formula, space group, case, theory, remark, migration barrier for diffusion along [100] (without zero-point energy) [eV], migration barrier for diffusion along [100] (with zero-point energy from r2SCAN) [eV]
NiSi, Pnma, "Cl hopping between interstitial positions, stable configuration: substitutional Cl on the Si sublattice plus the ejected Si atom", PBEsol on rescaled r2SCAN geometries, "not checked against measurements; the small cell strains the interstitial, raising its energy; the small cell strains the saddle, raising its energy; an unconverged hop may be higher; a lower path may have been missed; reaching this path from the most stable site may cost more", 1.38, 1.39